Computed values

hydrogenated amorphous Si network (H$_{12}$Si$_{108}$) in which 10% of the atoms are H, reaction Si-Si + NH3 → Si-NH2 + H-Si of one molecule with one Si-Si bond, one 2.49 Å Si–Si′ bond selected for low TS energy, attacked Si with 4 Si nearest neighbors, leaving Si′ with 4, ∠Si–Si′–Si = 82°, 111°, 132° from this bond by r²SCAN+rVV10 (remark: this method missed its lab check on reaction energies; a learned potential made the glass; some cells of the glass have a lower form) -> energy of the product minus that of the free molecule plus the empty glass -0.66 eV
isolated system of two neutral chromium atoms, lowest-energy state found, zero impact parameter, as a function of c.m. collision energy by scalar-relativistic PBE0 (remark: not checked against measurements) -> closest-approach distance at 1 eV 1.624 Å, closest-approach distance at 3 eV 1.438 Å, closest-approach distance at 10 eV 1.248 Å, closest-approach distance at 30 eV 1.077 Å, closest-approach distance at 100 eV 0.871 Å, closest-approach distance at 300 eV 0.686 Å
Al(CH$_2$CHCH$_2$)Cl$_2$* on Al/Co-terminated CoAl(110) by r²SCAN+rVV10//rev-vdW-DF2 (remark: the same calculation in rev-vdW-DF2 missed its lab check on binding energies; some starts fell apart, so it may be short-lived; the slab's lower magnetic state isn't used) -> harmonic-oscillator adsorption free energy at 10 Pa, 200 °C -1.82 eV, harmonic-oscillator adsorption free energy at 10 Pa, 300 °C -1.52 eV, harmonic-oscillator adsorption free energy at 10 Pa, 400 °C -1.22 eV
Ga$_2$O$_3$ in the amorphous phase, Ga atom (with a share of the trapped electrons; neighbours O at 1.90, 1.93, 2.05 and 2.19 Å; nearest metal Ga at 2.36 Å; 1.92 Å from the defect) at an O vacancy holding one H (charge -1; as H on metal; the missing O was bonded to 3 Ga; nearest metals Ga at 1.7 Å, Ga at 1.9 Å, Ga at 2.2 Å, Ga at 2.7 Å and Ga at 3.2 Å) by DFT (r2SCAN) (remark: not checked against measurements; a learned potential made the glass; metals trap two of the electrons, and in HSE06 such forms are almost never as stable as charge +1; without the cell's charged background, about 0.2 eV higher per unit of positive charge; with the core hole its sign may differ) -> initial-state Ga 1s binding energy relative to the average for gallium in the defect-free film -0.20 eV, Ga 1s binding energy shift without final-state effects, relative to the same atom in the absence of the defect -0.28 eV
amorphous MoO3 with 4.1 OH per nm² (a model of molybdenum's native oxide) versus amorphous SiO2 with 4.1 OH per nm², initial uptake of (cyclopentadienyl)trimethoxohafnium with no inhibitor, precursor at 10 Pa by transition-state theory on r²SCAN+rVV10 (no better than guessing on published processes) (remark: this method missed its lab check on sticking probabilities; first steps on ideal surfaces, not a film's selectivity; one patch of a glass that a learned potential made; the slab has a lower form; this approach missed its lab check on selectivity; uptake on oxidised Mo is rough) -> log10 of the uptake rate on oxidised Mo over that on SiO$_2$ at 150 °C 0.0, log10 of the uptake rate on oxidised Mo over that on SiO$_2$ at 250 °C 0.0, log10 of the uptake rate on oxidised Mo over that on SiO$_2$ at 350 °C 0.1
amorphous In-Ga-Zn-O (In:Ga:Zn = 3:2:1), O atom (neighbours Ga at 1.83 Å (which has 4 O), In at 2.12 Å (4 O), In at 2.18 Å (6 O); 4.22 Å from the defect) at an O vacancy holding one H (charge 0; as H on metal; the missing O was bonded to 1 In, 1 Ga and 1 Zn; nearest metals Zn at 1.9 Å, Ga at 1.9 Å, In at 2.2 Å, Ga at 3.3 Å and Ga at 3.8 Å) by DFT (r2SCAN) (remark: a learned potential made the glass; this form is never the stable one in HSE06) -> site-projected s spin magnetisation (PAW sphere) 0.009 electrons, l = 1 projected spin population in the atom's PAW augmentation sphere 0.075 electrons
hcp zinc, structure optimized with r2SCAN by PBEsol + Boltzmann transport with a constant mean free path (remark: the same calculation in r2SCAN missed its lab check; a component's sign depends on the scattering that is assumed) -> ordinary R$_H$ at 295 K (H ∥ a, low-field limit, negative if electron-like) 0.641 ×10⁻¹⁰ m³/C, low-field ordinary Hall coeff. (295 K, B ∥ c, n-type negative) 3.13 ×10⁻¹⁰ m³/C, 295 K ordinary Hall coeff. (low field, avg. over directions, − for electrons, + for holes) 1.47 ×10⁻¹⁰ m³/C
Cl replacing Si at a (111) twin boundary in NiSi (MnP-type), solute concentration per unit boundary area: 0.88 nm⁻² by DFT (PBEsol) (remark: not checked against measurements) -> segregation energy from the same sort of site in bulk NiSi (negative if bound) at the most stable site -0.61 eV
gaseous MoMe(CO), name: carbonyl(methyl)molybdenum by PBE0-D3(BJ)//ωB97X-D3(BJ) (remark: not checked against measurements; a ground state's spin is unsure) -> adiabatic EA 0.94 eV, vertical detachment energy of the anion 1.24 eV
bare alpha-Al$_2$O$_3$ (0001), surface Al atom (bonded to 6 O; 0.7 Å below the adsorbate-free surface's top heavy atom) beside reacted SiMeCl3 (split into CH3Cl2Si (on Al and O) and Cl (on Al)), adsorption density 0.73 nm⁻² by r²SCAN on r²SCAN+rVV10 geometries (remark: other products may be lower) -> initial-state Bader charge of Al (no core hole) 2.49 e, net Bader charge of the core-ionized aluminum atom, core-hole charge included 2.92 e
Cr3Si-type trimolybdenum silicide by r²SCAN + Boltzmann transport (remark: this method missed its lab check) -> electron mean free path λ at 295 K, from the ρλ product and the phonon-limited resistivity 7.38 nm, current-weighted electron mean free path at 295 K 7.68 nm
wurtzite ZnO (P63mc), Si on Zn's site next to a vacancy of Zn, charge +1, spin 1/2, about C1 symmetry, nucleus: Zn with 4 O at 1.97 to 1.98 Å, 3.56 Å from the atom with the most spin by hybrid DFT (HSE06) (remark: the isotropic part lacks core polarization) -> ⁶⁷Zn HFC tensor eigenvalue of least magnitude -1.53 MHz, ⁶⁷Zn HFC tensor eigenvalue of intermediate magnitude -1.71 MHz, ⁶⁷Zn HFC tensor eigenvalue of greatest magnitude -1.91 MHz
diamond-cubic germanium, substitutional P dopant, Δμ$_i$ = 0 for all elements, relative to the elemental phases by rev-vdW-DF2 with HSE06 band edges (remark: an unsure finite-size correction; not checked against measurements) -> defect formation energy with E$_F$ halfway between the VBM and CBM 0.37 eV, ground-state defect charge for E$_F$ − E$_V$ = E$_g$/2 1 e
free-standing (111) slab of polar orthorhombic (Pca21) HfO$_2$ with 4 cation layers, polar axis along c, 4 H$_2$O adsorbed on each surface and 1 H⁺ transferred from the positive to the negative surface per 45 Å² cell by r²SCAN+rVV10 (remark: the same calculation in HSE06 missed its lab check; some molecules are loosely bound and turn easily; sensitive to the arrangement of H; the k-mesh can miss a band edge) -> bulk-referenced IP on the positive side of the polarization 6.23 eV, E$_{vac}$ − E$_{VBM}$(bulk) at the negative polar surface 5.29 eV
diamond cubic silicon, Na at an interstitial site, q = +1, no scattering by free electrons or holes by PBEsol (partly with r²SCAN force constants) + T-matrix and Boltzmann transport (remark: the same calculation in r2SCAN missed its lab check on dopants that give free carriers) -> 300 K lattice thermal conductivity at a defect density of 1E17 cm-3 131 W/m-K, lattice thermal conductivity at room temperature for a defect concentration of 1 × 10¹⁸ cm⁻³ 131 W/m-K, lattice thermal conductivity at room temperature for a defect concentration of 1 × 10¹⁹ cm⁻³ 125 W/m-K, κ$_{ph}$ (T = 300 K, N$_{def}$ = 1 × 10²⁰ cm⁻³) 94.6 W/m-K, phonon thermal conductivity at room temperature and a defect density of 1 × 10²¹ cm⁻³ 49.2 W/m-K
amorphous In-Ga-Zn-O (In:Ga:Zn = 10:1:1), O atom (bonded to 4 In; 2.65 Å from the defect) at an O vacancy (charge +2; the missing O was bonded to 4 In; nearest metals In at 2.3 Å, In at 2.4 Å, In at 2.4 Å, In at 2.8 Å and In at 3.4 Å) by DFT (r2SCAN) (remark: not checked against measurements; a learned potential made the glass; without the cell's charged background, about 0.2 eV higher per unit of positive charge; with the core hole its sign may differ) -> initial-state O 1s binding energy relative to the average for oxygen in the defect-free film 0.27 eV, O 1s binding energy shift without final-state effects, relative to the same atom in the absence of the defect 0.41 eV
InGaZnO$_4$ (IGZO) (P2/m), F atom occupying an O lattice site paired with a N atom occupying an O lattice site, Ga and Zn ordered in rows, charge +1, spin 1/2, on the O site with 2 Ga and 2 Zn at a mean 2.03 Å and the O site with 3 In and 1 Zn at a mean 2.12 Å, about Cs symmetry, nucleus: O with 2 Ga at 1.88 to 2.21 Å and 2 Zn at 1.96 to 1.98 Å, 2.79 Å from the atom with the most spin, mean of 2 alike by DD-PBE0 on HSE06 geometries -> ¹⁷O A$_{iso}$ -14.2 MHz, anisotropic part b of the ¹⁷O hyperfine interaction (A∥ = a$_{iso}$ + 2b) -5.80 MHz, ¹⁷O C$_Q$ 2.81 MHz, integrated spin magnetization in the atom's Voronoi volume 0.031 electrons
isolated neutral Mg–Cr atom pair, pair energy minus the sum of the isolated-atom energies, lowest state found by scalar-relativistic LDA (remark: not checked against measurements) -> interaction energy at a separation of 1.6 Å 6.206 eV, interaction energy at a separation of 1.8 Å 2.941 eV, interaction energy at a separation of 2 Å 1.073 eV, interaction energy at a separation of 2.2 Å 0.065 eV, interaction energy at a separation of 2.4 Å -0.430 eV, interaction energy at a separation of 2.6 Å -0.628 eV
amorphous SiO$_2$ surface bearing 4.1 OH groups per nm², reaction O-H* + Ta(NMe2)5 → O-Ta(NMe2)4* + HNMe2 (Ta(NMe2)5 = pentakis(dimethylamido)tantalum) at a full inhibitor layer of (dimethylamino)trimethylsilane (bound by SiMe3(NMe2) + H* → SiC3H9* + C2H7N; 2.8 per nm²), 1.45 nm² surface unit cell by HSE06-D3(BJ)//r²SCAN+rVV10 (remark: not checked against measurements; one patch of a glass that a learned potential made; the slab has a lower form) -> final-state energy with products adsorbed, relative to reactants at infinite separation 2.56 eV, energy of the separated products relative to the separated reactants 1.52 eV
a 3-layer stack of WSe2 in AbA BaB AbA stacking, sites lettered from the bottom, anions in capitals by HSE06-D3(BJ) on r²SCAN+rVV10 geometries (remark: not checked against measurements) -> out-of-plane potential difference (top minus bottom, in vacuum) 0.0 mV, 2D electric polarization along the upward surface normal 0.000 pC/m
Pt(CH$_2$CHCH$_2$)$_2$ + N$_2$H$_4$ → Pt(CH$_2$CHCH$_2$)(NH$_2$NH) + CH$_3$CHCH$_2$ TS (protolysis, gas phase), singlet PES by ωB97X-D3(BJ) -> bond-forming H···C distance 1.30 Å, MBO(H···C) for the bond being formed 0.63
Ge-doped polar orthorhombic Hf$_{0.5}$Zr$_{0.5}$O$_2$ (Pca2₁) with Ge on 3.12% of cation sites, fully relaxed, single Zr$_{16}$Hf$_{15}$GeO$_{64}$ SQS by hybrid DFT (HSE06) -> orientationally averaged static dielectric constant, clamped cell 23.3, low-frequency dielectric constant along [100], the long axis, at constant strain 19.6, ε$_b$ at fixed strain (static) 25.5, static dielectric constant along the polar c axis at fixed strain 24.7
hydroxylated monoclinic ZrO$_2$ ($\bar{1}$11) surface with a bridging OH density of 4.5 nm⁻², reaction [C4H9S]* + HfCl4 → Cl* + [C4H9S]HfCl3 at a full inhibitor layer of butanethiol (bound by BuSH + OH* → C4H9S* + H2O; 3.0 per nm²), less one molecule per cell,, 1.33 nm² periodic slab, gas held at 10 Pa by transition-state theory on ωB97M-V//r²SCAN+rVV10 (remark: not checked against measurements; from a constrained structure, not a true saddle; the adsorbed product is only the whole precursor, with a bridging ligand; the products lie above the transition state; the top may be a constrained point on the way into the layer; with estimated vibrations) -> lg(r$_{net}$ / s⁻¹) per site, competing pathways excluded, T = 150 °C -22.2, lg(r$_{net}$ / s⁻¹) per site, competing pathways excluded, T = 250 °C -14.2, lg(r$_{net}$ / s⁻¹) per site, competing pathways excluded, T = 350 °C -8.7
transition state in the aqueous cleavage of the Si-O bond of Si(CH3)-O at a corner of the cage Si4O6, whose other corners bear H (a cluster model of a low-k organosilicate) by water, 3 further explicit waters, in pure water, direct path with no adduct; at this point: Si-O forms, Si-O breaks and 4 H transfers by B3LYP-D4/C-PCM -> Si–O distance to the leaving group 1.953 Å, unsigned wavenumber of the imaginary mode 520 cm^-1, d(Si–O) of the forming bond 1.774 Å, angle between the forming bond and the leaving-group bond 172 °